ZnSO4 (space group Pnma), As substituting for O (site 2 of 3), 6.25% As; r2SCAN; total spin magnetic moment of the cell 1 Bohr magnetons; highest spin moment of any atom 0.414 Bohr magnetons